Computed values

- SnS2, sheet, +1.5% biaxial strain in its plane: GGA-PBE valence band maximum below the vacuum level 6.91 eV
- CoNi2Si6 in I4/mmm: GFN1-xTB (tight binding) volume per atom 14.4 A^3/atom